Formula & Symmetry & Case & Theory & Calculated band-gap energy [eV] \\
\hline
F₆Fr₂LuRb(110) slab & No. 225 & film thickness 13.6 Å & HISS & 7.80 \\
Pb₃S₂Sn₂Te₃ & No. 8 & - & HSE06 & 0.36 \\